First-principles data

[DD-RSH-CAM] Zn3AsCl3 (space group Pm): calculated band gap = 2.98 eV
[DFT-r2SCAN] Sr4Ca2SnGeS8 (space group C2/m): calculated direct gap E_g,dir = 2.164 eV
[DFT (LDA)] Hg4CdS2Se3 (space group Imm2): formation energy from the elements = -0.30 eV atom⁻¹
[DFT-r2SCAN] Ga2NP (space group Cm): volumetric mass density = 4.962 g/cm³, average nearest-neighbor distance = 2.064 Å, unit cell dimension a = 18.22 Å, unit cell dimension b = 3.514 Å, unit-cell parameter c = 5.784 Å, β (conventional cell) = 90.11 deg
[PBE0] YBa4SbSe8 (space group Cmmm): calculated direct gap E_g,dir = 1.018 eV
[SevenNet-l3i5 (machine-learned potential)] CrV4CN4 (space group I4mm): lowest q = 0 optical phonon frequency ν_opt (minus sign if imaginary) = -81.85 1/cm
[SevenNet-0 (machine-learned potential)] Mg2LaWO6 (space group R3) (remark: without LO-TO splitting): ω_max(Γ) = 720 1/cm
[DFT-r2SCAN] InMo3O9 (space group P6mm), +3.6% uniaxial strain along [0001], other dimensions held: DOS within ~0.4 eV of E_F = 0.198 states/eV per atom, near-E_F spin polarization = 71.45 %, largest single-site spin moment (m_max) = 0.323 μB, energy difference ΔE with respect to the unstrained lattice = 3.564 meV atom⁻¹, uniaxial tensile stress (negative in compression) = 2.257 GPa
[r²SCAN+D4] Li12As2BiP (space group Imm2), -2.4% uniaxial strain along [010] (remark: doubtful): orientationally averaged effective hole mass (harmonic average) = 0.437 m_0
[DFT (LDA)] AlAu2Zr (space group Fm-3m) (remark: doubtful): mean carrier speed at the Fermi energy = 6.689 10⁵ m/s
[DFT-PBEsol] Hf3BN2 (space group Immm): bulk modulus B_0 = 249 GPa
[DFT-PBEsol] Pt3Rh2Fe (space group Cm), on the lattice of FeCo2Pt3: magnetic moment per atom = 0.42 μB/atom
[DFT-r2SCAN] TiRh4ZnCdAl (space group P4mm), +3% uniaxial strain along [001], other dimensions held: DOS within ~0.4 eV of E_F = 0.292 states/eV per atom, energy difference ΔE with respect to the unstrained lattice = 9.971 meV atom⁻¹, uniaxial tensile stress (negative in compression) = 7.650 GPa
[DFT-PBEsol] Ni7Mn (space group P4/mmm): magnetic moment per atom = 0.36 μB/atom
[DFT-PBEsol] beta-magnesium orthosilicate, +3.6% biaxial strain in the (001) plane, other dimensions held: electron effective mass = 0.36 m_0
[r²SCAN+D3(BJ)-ATM+SOC] Al4Nb (space group I4/m): cell volume per atom = 15.8 A^3/atom
[MS2] InPt6Mn (space group P4/mmm): magnetic moment per atom = 0.53 μB/atom
[DFT (LDA)] stannite-type ZnAg2GeS4: orientationally averaged effective hole mass (harmonic average) = 0.225 m_0
[DFT-PBEsol] NbTi3N (space group Pm-3m): Poisson's ratio (Hill) = 0.299, v_L (polycrystal) = 7.116 km s⁻¹, polycrystalline transverse sound velocity = 3.811 km s⁻¹, Debye characteristic temperature from elastic data = 524.5 K
[PET-OMat-S (machine-learned potential)] Co2NiPd (space group P21/m): formation energy from the elements = 0.06 eV atom⁻¹
[DFT (LDA)] CdBa2O3 (space group I4/mmm): orientationally averaged effective hole mass (harmonic average) = 0.975 m_0
[SevenNet-0 (machine-learned potential)] Ir3MnLa2As4 (space group P-4m2): formation energy from the elements = -0.77 eV atom⁻¹
[GFN1-xTB (tight binding)] SnMo2ZrSe8 (space group P2/m), at 2 GPa: cell volume per atom = 20.0 A^3/atom
[MACE-MPA-0 (machine-learned potential)] ZrBi2Sb (space group Cmc21): formation energy from the elements = -0.27 eV atom⁻¹